Simulation summary

GGA-PBEsol gives Bi2AlGaO6 (space group R3) a volumetric mass density of 8.806 g/cc, a mean nearest-neighbor separation of 1.995 angstrom, a lattice parameter a of 5.444 angstrom, a c lattice constant of 13.46 angstrom and an average Bi-site bond length (6 nearest neighbors) of 2.396 angstrom.